DFT results

BaAg$_2$ZrS$_4$ in No. 23, electrons by HSE06+SOC → thermopower S with 1e+18 carriers/cm³ at 600 K -612 uV/K, thermopower S with 1e+19 carriers/cm³ at 600 K -414 uV/K, thermopower S with 1e+20 carriers/cm³ at 600 K -226 uV/K, thermopower S with 1e+21 carriers/cm³ at 600 K -90 uV/K
ordered Mg$_{0.5}$Cd$_{0.5}$SiP$_2$ in No. 82, holes by HSE06+SOC → thermopower S with 1e+18 carriers/cm³ at 600 K 713 uV/K, thermopower S with 1e+19 carriers/cm³ at 600 K 516 uV/K, thermopower S with 1e+20 carriers/cm³ at 600 K 328 uV/K, thermopower S with 1e+21 carriers/cm³ at 600 K 157 uV/K
BaNb$_2$O$_6$ in No. 51, electrons by r2SCAN+SOC → thermopower S with 1e+18 carriers/cm³ at 600 K -630 uV/K, thermopower S with 1e+19 carriers/cm³ at 600 K -432 uV/K, thermopower S with 1e+20 carriers/cm³ at 600 K -236 uV/K, thermopower S with 1e+21 carriers/cm³ at 600 K -70 uV/K
ordered ZnGeAs$_{1.5}$P$_{0.5}$ in No. 5, holes by HSE06+SOC → thermopower S with 1e+18 carriers/cm³ at 600 K 550 uV/K, thermopower S with 1e+19 carriers/cm³ at 600 K 356 uV/K, thermopower S with 1e+20 carriers/cm³ at 600 K 185 uV/K, thermopower S with 1e+21 carriers/cm³ at 600 K 74 uV/K